Computed values

PBEsol run on B2 RhZn (remark: not checked against measurements) finished: ρ₀λ product (constant mean free path approximation) = 7.20 ×10⁻¹⁶ Ω m²
r2SCAN+SOC run on Sr2N (strontium subnitride) [#166], r²SCAN geometry (remark: without dispersion, so weakly bound layers or chains may lie too far apart) finished: a-axis ρ₀λ figure of merit in the constant-mean-free-path approximation = 26.1 ×10⁻¹⁶ Ω m², resistivity–mean free path product for transport along c, constant-λ approximation = 281 ×10⁻¹⁶ Ω m², ratio λ/⟨σ⟩ of mean free path to direction-averaged conductivity (constant λ) = 37.4 ×10⁻¹⁶ Ω m²
PBEsol run on Rh (rhodium metal) (remark: not checked against measurements) finished: ρ₀λ product (constant mean free path approximation) = 3.22 ×10⁻¹⁶ Ω m²
r2SCAN+SOC run on Lu3Cu3Ga8 [Immm], r2SCAN structure, axes a < b < c finished: a-axis ρ₀λ figure of merit in the constant-mean-free-path approximation = 23.5 ×10⁻¹⁶ Ω m², (ρ₀λ)_b, constant mean free path = 21.2 ×10⁻¹⁶ Ω m², resistivity–mean free path product for transport along c, constant-λ approximation = 33.6 ×10⁻¹⁶ Ω m², ratio λ/⟨σ⟩ of mean free path to direction-averaged conductivity (constant λ) = 25.1 ×10⁻¹⁶ Ω m²
LAK run on Rb-Au-In compound RbAu4In6 [#187], r²SCAN geometry finished: a-axis ρ₀λ figure of merit in the constant-mean-free-path approximation = 22.3 ×10⁻¹⁶ Ω m², resistivity–mean free path product for transport along c, constant-λ approximation = 12.6 ×10⁻¹⁶ Ω m², ratio λ/⟨σ⟩ of mean free path to direction-averaged conductivity (constant λ) = 17.7 ×10⁻¹⁶ Ω m²
r2SCAN+SOC run on strontium palladium germanide (SrPd2Ge2) [#139], r²SCAN geometry finished: a-axis ρ₀λ figure of merit in the constant-mean-free-path approximation = 10.8 ×10⁻¹⁶ Ω m², resistivity–mean free path product for transport along c, constant-λ approximation = 12.5 ×10⁻¹⁶ Ω m², ratio λ/⟨σ⟩ of mean free path to direction-averaged conductivity (constant λ) = 11.3 ×10⁻¹⁶ Ω m²
LAK run on hcp cadmium metal [#194], r²SCAN geometry finished: a-axis ρ₀λ figure of merit in the constant-mean-free-path approximation = 12.5 ×10⁻¹⁶ Ω m², resistivity–mean free path product for transport along c, constant-λ approximation = 12.4 ×10⁻¹⁶ Ω m², ratio λ/⟨σ⟩ of mean free path to direction-averaged conductivity (constant λ) = 12.5 ×10⁻¹⁶ Ω m²
LAK run on Sc3OsC4 [Immm], r2SCAN structure, axes a < b < c finished: a-axis ρ₀λ figure of merit in the constant-mean-free-path approximation = 29.8 ×10⁻¹⁶ Ω m², (ρ₀λ)_b, constant mean free path = 8.72 ×10⁻¹⁶ Ω m², resistivity–mean free path product for transport along c, constant-λ approximation = 68.5 ×10⁻¹⁶ Ω m², ratio λ/⟨σ⟩ of mean free path to direction-averaged conductivity (constant λ) = 18.4 ×10⁻¹⁶ Ω m²
r2SCAN run on hcp hafnium [#194], r²SCAN geometry finished: a-axis ρ₀λ figure of merit in the constant-mean-free-path approximation = 15.1 ×10⁻¹⁶ Ω m², resistivity–mean free path product for transport along c, constant-λ approximation = 12.3 ×10⁻¹⁶ Ω m², ratio λ/⟨σ⟩ of mean free path to direction-averaged conductivity (constant λ) = 14.0 ×10⁻¹⁶ Ω m²
HSE06 run on L12 ScGa3 (remark: not checked against measurements) finished: ρ₀λ product (constant mean free path approximation) = 9.30 ×10⁻¹⁶ Ω m²
PBEsol run on oP10-chromium tetraboride, r2SCAN cell and atomic positions, with b > a > c finished: a-axis ρ₀λ figure of merit in the constant-mean-free-path approximation = 27.7 ×10⁻¹⁶ Ω m², (ρ₀λ)_b, constant mean free path = 38.8 ×10⁻¹⁶ Ω m², resistivity–mean free path product for transport along c, constant-λ approximation = 92.6 ×10⁻¹⁶ Ω m², ratio λ/⟨σ⟩ of mean free path to direction-averaged conductivity (constant λ) = 41.3 ×10⁻¹⁶ Ω m²
r2SCAN run on ullmannite-type PdSbSe, r²SCAN geometry finished: ρ₀λ product (constant mean free path approximation) = 25.9 ×10⁻¹⁶ Ω m²
HSE06 run on Zr6CuBi2 [P-62m], r2SCAN structure finished: a-axis ρ₀λ figure of merit in the constant-mean-free-path approximation = 49.5 ×10⁻¹⁶ Ω m², resistivity–mean free path product for transport along c, constant-λ approximation = 8.67 ×10⁻¹⁶ Ω m², ratio λ/⟨σ⟩ of mean free path to direction-averaged conductivity (constant λ) = 19.3 ×10⁻¹⁶ Ω m²
PBEsol run on calcium nickel arsenide (CaNi2As2) [#139], r²SCAN geometry finished: a-axis ρ₀λ figure of merit in the constant-mean-free-path approximation = 14.7 ×10⁻¹⁶ Ω m², resistivity–mean free path product for transport along c, constant-λ approximation = 9.05 ×10⁻¹⁶ Ω m², ratio λ/⟨σ⟩ of mean free path to direction-averaged conductivity (constant λ) = 12.2 ×10⁻¹⁶ Ω m²
r2SCAN+SOC run on scandium iridium germanide (Sc4Ir7Ge6) [#229], r²SCAN geometry finished: ρ₀λ product (constant mean free path approximation) = 25.6 ×10⁻¹⁶ Ω m²
LAK run on Zr-Cu-Ga compound ZrCuGa [#194], r²SCAN geometry (remark: the lattice has imaginary phonons at 295 K in one or more functionals) finished: a-axis ρ₀λ figure of merit in the constant-mean-free-path approximation = 11.9 ×10⁻¹⁶ Ω m², resistivity–mean free path product for transport along c, constant-λ approximation = 8.96 ×10⁻¹⁶ Ω m², ratio λ/⟨σ⟩ of mean free path to direction-averaged conductivity (constant λ) = 10.7 ×10⁻¹⁶ Ω m²